Computed values

[r²SCAN] MgTl2ZnF6 (Fm-3m): volume = 13.8 Å³/atom
[LDA] Mn3FeAl4 (No. 123): net moment = 0.74 μB/atom
[r²SCAN] KMgAuSe2 (No. 13): mean distance from Mg to its 4 nearest neighbours = 2.636 Å
[HSE] Ca3SeC3 (Cmmm), +0.5% uniaxial strain along [010]: calculated smallest direct gap = 1.088 eV, energy relative to the unstrained cell = 0.270 meV/atom, uniaxial stress, positive in tension = 0.820 GPa
[LDA] LaNi3Cu2 (No. 191): density of states within about 0.2 eV of the Fermi level = 0.573 states/eV per atom
[rVV10] MgTi5 (No. 187) (remark: doubtful: it includes the strain energy of another functional's geometry): energy of formation = 0.06 eV/atom
[HISS] HgZn3Se3Te (No. 156): calculated band gap = 0.65 eV
[HSE] Sc2CrAuC (No. 123), at 4 GPa (remark: without LO-TO splitting): top optical phonon = 750 cm-1